First-principles data

compound; space group; case; method; average volume per atom [Å^3/atom]
CH3F; P2_1/c, monoclinic; -; HSE06+D3; 9
Mo5CrN6; C2/m, monoclinic; -; r²SCAN+rVV10; 10
Hg2Zn3S2Te3; R3m, rhombohedral; uniaxially strained by +3% along [1-100]; Stillinger-Weber (force field); 27
TiRh4Zn2Ge; P4/mmm, tetragonal; +1% isotropic strain within the (001) plane; PBEsol; 14
Sr2PtNiO6; R-3, rhombohedral; -; MACE-MPA-0 (machine-learned potential); 13
Ta3Nb2VAs3P3; C2, monoclinic; uniaxially strained by +1.5% along [001]; PET-OMat-S (machine-learned potential); 17
Ti5Ni4Pt; P4/mmm, tetragonal; -; PET-OMat-S (machine-learned potential); 14
Cu3AuSn6; R-3m, rhombohedral; -; r2SCAN; 21